{"formula": "S-decorated Σ9 [1-10] (221) symmetrical tilt GB in CsCl-type NiAl (S on Ni sites)", "case": "boundary loaded with 1.35 solute atoms per nm²", "xc": "RPBE", "remark": "not checked against measurements; a lower structure may exist", "most-stable-site segregation energy, bulk NiAl same-site reference, negative when bound [eV]": -1.03}